First-principles data

Compound  Space group  System  Method  Remark  Smallest nearest-neighbour separation between nickel atoms [angstrom]  Shortest Ni–Si distance [angstrom]  Smallest nearest-neighbour separation between silicon atoms [angstrom]
NiSi2  Fm-3m  antisite mixing between the sublattices, long-range order parameter 0.50, where 1 is ordered and 0 random  PBEsol  a cell changed shape, which a film might not allow; not fully relaxed  2.34  2.17  2.29